Crystal	Space group	System	Functional	Remark	Change in relaxed cleavage energy per zirconium atom (energy of segregation from the crystal to the cleaved surface, negative means embrittlement) [eV]	Relative change in relaxed work of separation with respect to the pure crystal [%]	Griffith work of fracture after relaxation (both fracture surfaces together) [J m-2]
CoSi₂	Fm3̄m	cleavage along a (111) plane doped with Zr at Co sites, fluorite (C1) structure, 2.05 Zr atoms/nm², i.e. 1 per 4 primitive cells of the cleavage plane, no net charge in the cell, fracture between atomic planes separated by 1.53 Å, both surfaces terminated by Si	r²SCAN	not checked against measurements	-2.05	-20.0	2.69